- SnInAuAg₃ (P3m1): r²SCAN computed band gap 0.00 eV